Computed values

Rh5Sn [Cmmm, no. 65] / r2SCAN / lowest principal unscreened plasma frequency: 3.48 eV / lowest-energy plasmon: 21.66 eV / spectral extent of optical hyperbolicity: 0.00 eV
Rb3Pr3P4S16 [P-1, no. 2], Zr_Pr, Wyckoff position 2i (0.27, 0.98, 0.53) / DD-RSH-CAM (remark: 4f levels left out) / (0/-1) CTL below the CBM: 0.37 eV
Ba2MgSbAs [Cmc21, no. 36] / HSE06 + SOC / Seebeck tensor component S_cc at 600 K without doping: -182 uV/K
rhombohedral LaAlO3 [R-3c], F on O's site next to N on O's site / r2SCAN (remark: the host may rearrange around F_O–N_O(+2)) / (+2/+1) CTL above the VBM: 0.34 eV
VPdAu6 [P4/mmm] / r²SCAN + SOC / V orbital magnetic moment (spin quantization axis along b): 0.067 μB / m_L(V) with spins along the c direction: 0.042 μB
EuSi2/BP(001) interface / r2SCAN / areal energy density of the interface: 0.39 J/m²
Sc6GaBi2 [P-62m, no. 189] / r2SCAN / Curie temperature T_C: 502 K / spin-wave stiffness coefficient: 512 meV Å² / exchange stiffness: 5.6 pJ/m
Mg2CoPt9 [P4/mmm] / r²SCAN + SOC / magnetocrystalline anisotropy coefficient: 1.29 MJ/m³ / magnetocrystalline energy: 1.4 meV per magnetic atom
Sr4BiO6 [R-3c, no. 167] / HSE06 / computed band gap: 1.15 eV
Li2CoFeO4 [Imma, no. 74] / r²SCAN+U / conduction-band density-of-states effective mass: 5.0 m_0 / 300 K effective density of conduction-band states N_C: 2.8e+20 cm⁻³ / energy of the next same-spin conduction band above the lowest conduction band: 0.07 eV / effective hole mass: 2.0 m_0 / m_dh*: 5.5 m_0 / N_V (300 K): 3.2e+20 cm⁻³
YIr2O6 [P-31m] / r²SCAN + SOC / magnetocrystalline anisotropy coefficient: -8.04 MJ/m³ / magnetocrystalline energy: -2.8 meV per magnetic atom
AuInGa [P4/nmm, no. 129], 197Au Mössbauer spectrum / r2SCAN / gold quadrupole splitting Δ: 0.16 mm/s / electric field gradient V_zz at Au: 1.47 ×10²¹ V/m² / η of the EFG at Au: 0.00